Computed values

Compound; Case; Theory; Remark; Result
amorphous HfO₂ film surface with an areal OH density of 6.7/nm²; "reaction O-H* + Hf(NMe2)4 → O-Hf(NMe2)3* + HNMe2 (Hf(NMe2)4 = tetrakis(dimethylamido)hafnium) at a full inhibitor layer of imidazole (bound by imidazole + OH* → C3H3N2* + H2O; 3.3 per nm²), 1.19 nm² supercell, gas pressure 10 Pa"; transition-state theory on ωB97M-V//r2SCAN+rVV10; "not checked against measurements; one patch of a glass that a learned potential made; with estimated vibrations"; "log10(net TOF / s⁻¹) at 150 °C, without competing reactions 4.1; log10(net TOF / s⁻¹) at 250 °C, without competing reactions 4.1; log10(net TOF / s⁻¹) at 350 °C, without competing reactions 4.0"
(0001) surface of wurtzite CoO bearing 5.7 bridging OH groups per square nanometre, representing cobalt native oxide; "reaction Ru(EtCp)2 → C14H17Ru* + H* (by C-H scission, and then H2O leaves to the gas; Ru(EtCp)2 = bis(ethylcyclopentadienyl)ruthenium) at a full inhibitor layer of (dimethylamino)trimethylsilane (bound by SiMe3(NMe2) + H* → SiC3H9* + C2H7N; 2.8 per nm²), less one molecule per cell,, 1.40 nm² supercell, gas pressure 10 Pa"; transition-state theory on HSE06-D3(BJ)//r2SCAN+rVV10; "not checked against measurements; with estimated vibrations"; "Arrhenius Ea of the reaction from the adsorbed state at 250 °C 0.79 eV; log10(k/s⁻¹) from the adsorbed state at 250 °C 4.9; base-10 logarithm of the reverse rate coefficient in s⁻¹ at 250 °C 11.7; −kB d ln k_des/d(1/T) of the gaseous product at 250 °C 0.56 eV; log10(k_des/s⁻¹) of the gaseous product at 250 °C 11.7; decadic logarithm of the reaction probability per incident molecule at 250 °C -4.5"
clean (100) surface of TiN; "reaction 2 C2H5S* → C4H10S* + S* at a full inhibitor layer of ethanethiol (bound by EtSH → C2H5S* + ½ H2; 5.0 per nm²), 1.78 nm² periodic slab model"; transition-state theory on r2SCAN+rVV10; "this method missed its lab check on layers' densities and losses; with estimated vibrations"; "forward activation energy from the Arrhenius equation at 250 °C 1.49 eV; forward Arrhenius parameter lg(A/s⁻¹) at 250 °C 13.2; log10 of the forward reaction rate constant in s⁻¹, T = 250 °C -1.1; lg(rf / s⁻¹) per site, reverse reaction excluded, T = 250 °C -1.1"
amorphous SiO2 with 4.1 OH per nm²; "reaction O-H* + Ru(EtCp)2 → O-Ru(EtCp)* + EtCpH (Ru(EtCp)2 = bis(ethylcyclopentadienyl)ruthenium) at a full inhibitor layer of (dimethylamino)dimethyl(3,3,3-trifluoropropyl)silane (bound by SiMe2(C2H4CF3)(NMe2) + H* → SiC5H10F3* + C2H7N; 2.1 per nm²), less one molecule per cell,, 1.45 nm² cell, gas at 10 Pa"; transition-state theory on optB88-vdW//r2SCAN+rVV10; "not checked against measurements; from a constrained structure, not a true saddle; one patch of a glass that a learned potential made; the slab has a lower form; with estimated vibrations"; "log10(net TOF / s⁻¹) at 150 °C, without competing reactions -17.7; log10(net TOF / s⁻¹) at 250 °C, without competing reactions -13.3; log10(net TOF / s⁻¹) at 350 °C, without competing reactions -11.6"
bare Cu(111) slab; "reaction [C4H9S]* + Si(NCO)4 → NCO* + [C4H9S]Si(NCO)3 at a full inhibitor layer of butanethiol (bound by BuSH → C4H9S* + ½ H2; 6.1 per nm²), 1.48 nm² supercell, gas pressure 10 Pa"; transition-state theory on r2SCAN+rVV10; "not checked against measurements; a surface atom is drawn up, over an unknown barrier; an inhibitor lifts off the surface, over an unknown barrier; from a constrained structure, not a true saddle; the final products' energy is unknown; with estimated vibrations"; "log10(net TOF / s⁻¹) at 150 °C, without competing reactions -50.4; log10(net TOF / s⁻¹) at 250 °C, without competing reactions -41.2; log10(net TOF / s⁻¹) at 350 °C, without competing reactions -34.9"
bare W(110) slab; "bis(acetylacetonato)dioxomolybdenum adsorbed on a full inhibitor layer of acetic acid (bound by AcOH → C2H3O2* + ½ H2; 7.4 per nm²), less one molecule per cell,, 1.48 nm² periodic slab model"; transition-state theory on r2SCAN+rVV10; "not checked against measurements; with estimated vibrations"; "Arrhenius desorption activation energy of the intact molecule at 250 °C 0.67 eV; base-10 logarithm of the Arrhenius A factor for non-dissociative desorption in s⁻¹ at 250 °C 18.6; 150 °C rate constant for desorption as the intact molecule, as log10(k/s⁻¹) 10.5; 250 °C rate constant for desorption as the intact molecule, as log10(k/s⁻¹) 12.1; 350 °C rate constant for desorption as the intact molecule, as log10(k/s⁻¹) 13.1"
bare Ru(0001) slab; "reaction TiI4 → TiI3* + I* at a full inhibitor layer of butanethiol (bound by BuSH → C4H9S* + ½ H2; 5.7 per nm²), 1.57 nm² supercell, gas pressure 10 Pa"; transition-state theory on optB88-vdW//r2SCAN+rVV10; "not checked against measurements; from a constrained structure, not a true saddle; its electronic state is in doubt; the final products' energy is unknown; the inhibitors move aside, over an unknown barrier; the top may be a constrained point on the way into the layer; with estimated vibrations"; "log10(net TOF / s⁻¹) at 250 °C, without competing reactions -35.8; log10(net TOF / s⁻¹) at 400 °C, without competing reactions -28.1; log10(net TOF / s⁻¹) at 550 °C, without competing reactions -23.1"
non-crystalline Si₃N₄ with 4.3 surface NH₂ and 4.3 surface NH per square nanometer; "reaction [C8H17O3P]* + Ru(tmm)(CO)3 → [C8H17O3P]Ru(tmm)(CO)2* + CO (Ru(tmm)(CO)3 = tricarbonyl(trimethylenemethane)ruthenium) at a full inhibitor layer of octylphosphonic acid (bound by OctPO3H2 + NH2* → PC8H18O3* + NH3; 4.3 per nm²), 1.16 nm² supercell, gas pressure 10 Pa"; transition-state theory on r2SCAN+rVV10; "not checked against measurements; a structure isn't fully relaxed; energies may be too low, as the slab itself rearranged; from a constrained structure, not a true saddle; its edge-sharing tetrahedra may be unusually reactive; one patch of a glass that a learned potential made; other bonds change too; the slab has a lower form; with estimated vibrations"; log10 of the prefactor of the reaction from the adsorbed state in s⁻¹ at 250 °C 13.5
(2×1)-reconstructed Si(100) with each dimer capped by one OH and one H (OH groups all on the same side of the row); reaction O-H* + HfCp(NMe2)3 → O-Hf(C5H5)(NMe2)2* + HNMe2 (HfCp(NMe2)3 = (cyclopentadienyl)tris(dimethylamido)hafnium), 1.18 nm² supercell, gas pressure 10 Pa; transition-state theory on r2SCAN+rVV10; this method missed its lab check on sticking probabilities; "base-10 logarithm of the reverse rate coefficient in s⁻¹ at 250 °C 7.2; decadic logarithm of the reaction probability per incident molecule at 250 °C 0.0"
amorphous MoO3 with 4.1 OH per nm² (a model of molybdenum's native oxide), carrying the product of Ru(chd)(CO)3 → Ru(chd)(CO)2* + CO; reaction Ru(chd)(CO)2* + H2 → RuH(chd)(CO)2* + H* (with that H on an atom that held the fragment), 1.46 nm² periodic slab model; HSE06-D3(BJ)//r2SCAN+rVV10; "not checked against measurements; a spin crossing wasn't calculated; its electronic state is in doubt; one patch of a glass that a learned potential made; the precursor's own reaction is doubtful"; "reaction barrier from the adsorbed state 0.32 eV; TS energy relative to separated reactants 0.22 eV"
clean (110) surface of NiAl; tetrakis(tert-butoxo)hafnium adsorbed, 0.92 nm² periodic slab model; optB88-vdW//r2SCAN+rVV10; "not checked against measurements; crowded by its periodic images"; E_ads of the molecule (negative = bound) -2.10 eV
O-Mo(C₆H₆)(C₆H₆·H)*-decorated amorphous Ta₂O₅ (4.7 OH per nm²), made by O-H* + Mo(C₆H₆)₂ → O-Mo(C₆H₆)(C₆H₆·H)*; reaction Mo(C6H6)(C6H6·H)* + H2 → Mo(C6H6·H)(H2)* + C6H6 (with the co-reactant's H-H bond parted), 1.27 nm² periodic slab model; optB88-vdW//r2SCAN+rVV10; "not checked against measurements; a lower path may exist; from a constrained structure, not a true saddle; one patch of a glass that a learned potential made; the slab has a lower form"; "reaction barrier from the adsorbed state 1.01 eV; TS energy relative to separated reactants 0.91 eV"